Computed values

According to r2SCAN+rVV10, Y$_6$ScTe$_8$ in Fm-3m, #225 has an Y-site V$_{zz}$ of -0.70 ×10²¹ V/m², an Y-site field-gradient asymmetry parameter of 0.84 and a Sc-site V$_{zz}$ of 0.00 ×10²¹ V/m².

According to r2SCAN+rVV10, C$_8$H$_6$ClF$_3$N$_2$O$_4$ in P-1, #2 has a Cl-site V$_{zz}$ of -0.97 ×10²¹ V/m², a Cl-site field-gradient asymmetry parameter of 0.66, an absolute value of the nuclear quadrupole coupling constant of chlorine of 1.92 MHz and a highest ν$_{NQR}$(Cl) of 1.03 MHz.

According to r2SCAN+rVV10, Rb$_2$CoPt$_2$Se$_4$ in C2/m, #12 has a Rb-site V$_{zz}$ of -3.81 ×10²¹ V/m², a Rb-site field-gradient asymmetry parameter of 0.09, an absolute value of the nuclear quadrupole coupling constant of rubidium of 12.3 MHz, a highest ν$_{NQR}$(Rb) of 6.16 MHz, a Co-site V$_{zz}$ of 10.4 ×10²¹ V/m² and a Co-site field-gradient asymmetry parameter of 0.43.

According to r²SCAN, SrPdPtGa$_5$ in Imm2, #44 has a Sr-site V$_{zz}$ of 6.13 ×10²¹ V/m², a Sr-site field-gradient asymmetry parameter of 0.11, an absolute value of the nuclear quadrupole coupling constant of strontium of 45.2 MHz, a highest ν$_{NQR}$(Sr) of 7.53 MHz, a Pd-site V$_{zz}$ of 1.48 ×10²¹ V/m² and a Pd-site field-gradient asymmetry parameter of 0.93.